Simulation summary

| compound | functional | remark | energy barrier for interstitial oxygen migration parallel to [1-10] [eV] | energy barrier for interstitial oxygen migration parallel to [55-2] [eV] |
|---|---|---|---|---|
| O diffusion along the Σ27 (115)[1-10] symmetric tilt grain boundary in fcc Cu | RPBE | the same calculation in r2SCAN missed its lab check | 0.29 | 1.06 |